DFT results

Formula, Case, Functional, Remark, Result
"indium gallium oxide (amorphous, 1 In per 1 Ga)", "O atom (bonded to 4 In and 1 Ga; 2.93 Å from the defect) at an O vacancy holding one H (charge -1; as H on metal; the missing O was bonded to 4 In; nearest metals In at 2.0 Å, In at 2.1 Å, In at 2.3 Å, In at 2.4 Å and In at 3.8 Å)", HSE06 on r2SCAN geometries, "such values missed their lab check; a learned potential made the glass; it may ionize in a larger cell; metals trap two of the electrons, and in HSE06 such forms are almost never as stable as charge +1; the sign means little, as η is near 1", NQCC C_Q for ¹⁷O 1.87 MHz
"gallium zinc oxide (amorphous, 1 Ga per 5 Zn)", "O atom (bonded to 1 Ga and 3 Zn; to 1 Ga and 2 Zn without the defect; 3.26 Å from the defect) at an O vacancy holding one H (charge -1; as H on metal; the missing O was bonded to 4 Zn; nearest metals Zn at 1.6 Å, Zn at 1.8 Å, Zn at 2.1 Å, Zn at 2.3 Å and Zn at 3.1 Å)", LAK on r2SCAN geometries, "such values missed their lab check; a learned potential made the glass; it may ionize in a larger cell; metals trap two of the electrons, and in HSE06 such forms are almost never as stable as charge +1; the sign means little, as η is near 1", NQCC C_Q for ¹⁷O -2.13 MHz
amorphous In-Ga-Zn-O (In:Ga:Zn = 2:3:1), "O atom (bonded to 2 In and 2 Ga; to 1 In and 2 Ga without the defect; 2.95 Å from the defect) at interstitial H (charge -1; as a hydroxyl; nearest metals In at 2.6 Å, Ga at 2.8 Å, In at 2.9 Å, Ga at 3.0 Å and In at 3.1 Å)", HSE06 on r2SCAN geometries, "such values missed their lab check; a learned potential made the glass; metals trap two of the electrons, and in HSE06 such forms are almost never as stable as charge +1; includes a lasting rearrangement of the glass", NQCC C_Q for ¹⁷O 3.25 MHz
amorphous In-Ga-Zn oxide (In:Ga:Zn = 1:4:1), "O atom (bonded to 3 Ga at 1.85 to 1.91 Å), defect-free, quenched sample 8", r²SCAN, such values missed their lab check; a learned potential made the glass, NQCC C_Q for ¹⁷O 4.72 MHz; electric field gradient asymmetry parameter 0.23
amorphous In-Ga-Zn-O (In:Ga:Zn = 3:1:1), "O atom (bonded to 2 In and 2 Zn; 3.54 Å from the defect) at interstitial H (charge +1; as a hydroxyl; nearest metals In at 2.3 Å, In at 2.6 Å, In at 2.7 Å, In at 2.9 Å and In at 3.3 Å)", LAK on r2SCAN geometries, such values missed their lab check; a learned potential made the glass; includes a lasting rearrangement of the glass, NQCC C_Q for ¹⁷O 3.62 MHz
amorphous In-Ga-Zn-O (In:Ga:Zn = 3:2:1), "O atom (bonded to 2 In and 1 Ga; 3.22 Å from the defect) at an O vacancy holding two H (charge +2; as one H on metal and a hydroxyl; the missing O was bonded to 2 In, 1 Ga and 1 Zn; nearest metals Zn at 1.8 Å, Ga at 1.9 Å, In at 2.8 Å, In at 2.8 Å and In at 3.2 Å)", HSE06 on r2SCAN geometries, such values missed their lab check; a learned potential made the glass, NQCC C_Q for ¹⁷O 5.25 MHz
"gallium zinc oxide (amorphous, 2 Ga per 1 Zn)", "O atom (bonded to 2 Ga and 2 Zn; 2.54 Å from the defect) at an O vacancy holding one H (charge -1; as H on metal; the missing O was bonded to 2 Ga and 1 Zn; nearest metals Ga at 1.4 Å, Zn at 1.8 Å, Ga at 2.2 Å, Ga at 3.1 Å and Ga at 3.2 Å)", HSE06 on r2SCAN geometries, such values missed their lab check; a learned potential made the glass; metals trap two of the electrons, NQCC C_Q for ¹⁷O -3.32 MHz
"indium gallium oxide (amorphous, 1 In per 2 Ga)", "O atom (bonded to 2 In and 1 Ga; 3.53 Å from the defect) at an O vacancy (charge +2; the missing O was bonded to 1 In and 2 Ga; nearest metals Ga at 2.4 Å, In at 2.5 Å, Ga at 2.5 Å, In at 3.1 Å and Ga at 3.6 Å)", r²SCAN, such values missed their lab check; a learned potential made the glass; includes a lasting rearrangement of the glass, NQCC C_Q for ¹⁷O 5.40 MHz; electric field gradient asymmetry parameter 0.36